According to HSE06 hybrid DFT, Sr2LuBiO6 (C2/m) (+0.8% isotropic strain within the (010) plane) has a calculated min. direct gap of 3.856 eV, an E(ε) − E(0) of 1.365 meV per atom and an average of the two in-plane principal stresses (tension taken as positive) of 2.173 GPa. According to MACE-MPA-0 (machine-learned potential), Ce2AgAuSi2 (P3m1) has an elastic constant C44 of 39.81 GPa, a VRH Poisson's ratio of 0.268, a longitudinal wave velocity of the polycrystalline aggregate of 3.868 km s⁻¹, a shear sound speed (polycrystalline) of 2.179 km s⁻¹ and a θ_D^el of 256.9 K. According to r2SCAN meta-GGA, Co3Ag2Cu (C2/m) has a DOS near E_F (about ±0.2 eV) of 0.574 states/eV per atom, a spin polarization P close to the Fermi level of -57.07 % and a largest single-site spin moment (m_max) of 1.944 μB. According to PBEsol+DMFT, VWMoSe6 (P3m1) (lattice fixed to that of NbWMoSe6) has a maximum PM-phase persistent d-shell moment of 0.611 μB, a maximum equal-time d-shell moment of 1.876 μB and a mass enhancement m*/m of 1.601. As measured, unstrained YN (Fm-3m) has a band gap of 1.5 eV. At the revM06 level, rocksalt yttrium(III) nitride (+0.8% isotropic strain within the (110) plane) shows a calculated energy band gap of 2.72 eV. At the evGW0@r²SCAN level, I2Br (C2) (+0.5% uniaxial deformation along [100]) (remark: doubtful: the step to a band edge, which was taken from another method's bands, may not hold here) shows a calculated energy band gap of 2.77 eV. At the SevenNet-0 (machine-learned potential) level, Pd8Sn3 (C2/m) (remark: doubtful: it relaxed to a cell whose proportions differ from the given one's by over 8%) shows a lowest zone-centre optic mode frequency (negative when imaginary) of 37.34 cm^-1. At the r²SCAN+SOC level, ZrIrSi (Pnma) shows a DOS near E_F (about ±0.4 eV) of 0.499 states/eV per atom. According to rev-vdW-DF2, ZnSb2Te (R3m) has a G_VRH of 17.72 GPa, an isotropic Young's modulus in the Voigt–Reuss–Hill (VRH) scheme of 45.44 GPa, an elastic constant C11 of 67.07 GPa, an elastic constant C12 of 27.83 GPa, an elastic constant C13 of 19.90 GPa and an elastic constant C33 of 49.70 GPa. At the r2SCAN meta-GGA level, NaLiV2S4 (P-3m1) shows a hole eff. mass (directional harmonic avg.) of 1.065 m0, a G_VRH of 59.44 GPa, an isotropic Young's modulus in the Voigt–Reuss–Hill (VRH) scheme of 144.0 GPa, an elastic constant C11 of 182.6 GPa and an elastic constant C12 of 49.50 GPa. According to GGA-PBEsol, NiBi2O6 (Pnnm) has a reflectivity at 589 nm of 28.51 %, a n at 589 nm of 2.668, an extinction coefficient at 589 nm of 1.214, a n at 193 nm of 1.759 and an extinction coefficient at 193 nm of 1.115. According to r2SCAN meta-GGA, Pt3ZnPbSb (Cm) has a DOS near E_F (about ±0.4 eV) of 0.348 states/eV per atom and an energy difference ΔE with respect to the Amm2 ordered configuration of -8.968 meV per atom.